Relaxed structures from a DFT study of a single Al adatom on monolayer WS2 under 1.5% of biaxial tension

They can include metastable forms and reference structures, such as a clean host or a free molecule. Learned potentials proposed many of the starting structures, and made any amorphous part.

A clean slab (32 S and 16 W atoms), relaxed in r2SCAN+rVV10:
48
Lattice="12.8706 0 0 6.4353 11.1463 0 0 0 18.6" pbc="T T F"
S 1.609 0.929 2.016
S 4.827 0.929 2.016
S 8.044 0.929 2.016
S 11.262 0.929 2.016
S 3.218 3.715 2.016
S 6.435 3.715 2.016
S 9.653 3.715 2.016
S 12.871 3.715 2.016
S 4.827 6.502 2.016
S 8.044 6.502 2.016
S 11.262 6.502 2.016
S 14.479 6.502 2.016
S 6.435 9.289 2.016
S 9.653 9.289 2.016
S 12.871 9.289 2.016
S 16.088 9.289 2.016
W 0 0 3.562
W 3.218 0 3.562
W 6.435 0 3.562
W 9.653 0 3.562
W 1.609 2.787 3.562
W 4.827 2.787 3.562
W 8.044 2.787 3.562
W 11.262 2.787 3.562
W 3.218 5.573 3.562
W 6.435 5.573 3.562
W 9.653 5.573 3.562
W 12.871 5.573 3.562
W 4.827 8.36 3.562
W 8.044 8.36 3.562
W 11.262 8.36 3.562
W 14.479 8.36 3.562
S 1.609 0.929 5.109
S 4.827 0.929 5.109
S 8.044 0.929 5.109
S 11.262 0.929 5.109
S 3.218 3.715 5.109
S 6.435 3.715 5.109
S 9.653 3.715 5.109
S 12.871 3.715 5.109
S 4.827 6.502 5.109
S 8.044 6.502 5.109
S 11.262 6.502 5.109
S 14.479 6.502 5.109
S 6.435 9.289 5.109
S 9.653 9.289 5.109
S 12.871 9.289 5.109
S 16.088 9.289 5.109

A clean slab (32 S and 16 W atoms), relaxed in rev-vdW-DF2:
48
Lattice="12.8836 0 0 6.4418 11.1575 0 0 0 18.6188" pbc="T T F"
S 1.61 0.93 2.007
S 4.831 0.93 2.007
S 8.052 0.93 2.007
S 11.273 0.93 2.007
S 3.221 3.719 2.007
S 6.442 3.719 2.007
S 9.663 3.719 2.007
S 12.884 3.719 2.007
S 4.831 6.509 2.007
S 8.052 6.509 2.007
S 11.273 6.509 2.007
S 14.494 6.509 2.007
S 6.442 9.298 2.007
S 9.663 9.298 2.007
S 12.884 9.298 2.007
S 16.105 9.298 2.007
W 0 0 3.566
W 3.221 0 3.566
W 6.442 0 3.566
W 9.663 0 3.566
W 1.61 2.789 3.566
W 4.831 2.789 3.566
W 8.052 2.789 3.566
W 11.273 2.789 3.566
W 3.221 5.579 3.566
W 6.442 5.579 3.566
W 9.663 5.579 3.566
W 12.884 5.579 3.566
W 4.831 8.368 3.566
W 8.052 8.368 3.566
W 11.273 8.368 3.566
W 14.494 8.368 3.566
S 1.61 0.93 5.125
S 4.831 0.93 5.125
S 8.052 0.93 5.125
S 11.273 0.93 5.125
S 3.221 3.719 5.125
S 6.442 3.719 5.125
S 9.663 3.719 5.125
S 12.884 3.719 5.125
S 4.831 6.509 5.125
S 8.052 6.509 5.125
S 11.273 6.509 5.125
S 14.494 6.509 5.125
S 6.442 9.298 5.125
S 9.663 9.298 5.125
S 12.884 9.298 5.125
S 16.105 9.298 5.125

A clean slab (32 S and 16 W atoms), relaxed in PBEsol:
48
Lattice="12.7739 0 0 6.387 11.0626 0 0 0 18.4603" pbc="T T F"
S 1.597 0.922 1.986
S 4.79 0.922 1.986
S 7.984 0.922 1.986
S 11.177 0.922 1.986
S 3.193 3.688 1.986
S 6.387 3.688 1.986
S 9.581 3.688 1.986
S 12.774 3.688 1.986
S 4.79 6.453 1.986
S 7.984 6.453 1.986
S 11.177 6.453 1.986
S 14.371 6.453 1.986
S 6.387 9.219 1.986
S 9.581 9.219 1.986
S 12.774 9.219 1.986
S 15.967 9.219 1.986
W 0 0 3.536
W 3.193 0 3.536
W 6.387 0 3.536
W 9.581 0 3.536
W 1.597 2.766 3.536
W 4.79 2.766 3.536
W 7.984 2.766 3.536
W 11.177 2.766 3.536
W 3.194 5.531 3.536
W 6.387 5.531 3.536
W 9.581 5.531 3.536
W 12.774 5.531 3.536
W 4.79 8.297 3.536
W 7.984 8.297 3.536
W 11.177 8.297 3.536
W 14.371 8.297 3.536
S 1.597 0.922 5.085
S 4.79 0.922 5.085
S 7.984 0.922 5.085
S 11.177 0.922 5.085
S 3.193 3.688 5.085
S 6.387 3.688 5.085
S 9.581 3.688 5.085
S 12.774 3.688 5.085
S 4.79 6.453 5.085
S 7.984 6.453 5.085
S 11.177 6.453 5.085
S 14.371 6.453 5.085
S 6.387 9.219 5.085
S 9.581 9.219 5.085
S 12.774 9.219 5.085
S 15.967 9.219 5.085
